crystal; case; theory; length of the shortest adsorbate-to-surface C-Cu bond [Å]; maximum change in C–C bond length upon adsorption [Å]; largest change in C-H bond length on adsorption [Å]
Cu(111) with adsorbed C2H4 and no other surface species or termination layer; coverage 1.14 per nm², intact; r²SCAN+rVV10; 2.19; 0.052; 0.002